Mg2ScTa (Pmm2), substitutional niobium on the tantalum site (NbTa), 12.5% Nb doping / DFT-PBE / density of states within about 0.4 eV of the Fermi level 0.912 states/eV per atom
Hf2NiPtGe2 (P-4m2) / DFT-PBEsol / formation energy -0.87 eV per atom
AlTaN2O (Cc), neutral O interstitial, 40-atom cell, from the pure elements / WC (remark: doubtful: it includes the strain energy of another functional's geometry) / formation energy -0.42 eV
ZrPI (P3m1), nanosheet, layer count 2 / DFT (LDA) (remark: doubtful) / ionization energy 6.48 eV